PBEsol gives diffusion of the interstitial C along the coincidence interface of NiAl(110) with Si-terminated 3C-SiC(111) (matched at 10:14 surface cells, rotated by 10.9°, SiC strained by 1.4% and -0.6%) (remark: the same calculation in r2SCAN missed its lab check; an idealized interface) a defect segregation energy with respect to bulk NiAl (negative = bound) of -2.04 eV.

r2SCAN predicts that diffusion of the pair of substitutional Cu and a vacancy on Ni sites along the Σ9 (221)[1-10] symmetric tilt grain boundary in CsCl-type NiAl (remark: not checked against measurements) has a defect segregation energy with respect to bulk NiAl (negative = bound) of -0.57 eV.